Calculated properties

We ran r2SCAN molecular dynamics on the recoil ejection of Nb from the surface of bare Nb(100) (kick along the outward normal to the Nb atom, which has 9 Nb-Nb bonds to the surface and is outermost, 0.87 nm² cell at 0 K, one trajectory after a recoil of 7.7 eV) and found that its outward z-displacement of Nb at time 14.4 fs is 0.57 angstrom, its outward z-displacement of Nb at time 26.64 fs is 1.01 angstrom, its outward z-displacement of Nb at time 43.04 fs is 1.55 angstrom, its outward z-displacement of Nb at time 62.16 fs is 2.08 angstrom, its outward z-displacement of Nb at time 80.99 fs is 2.52 angstrom and its outward z-displacement of Nb at time 108.39 fs is 3.05 angstrom.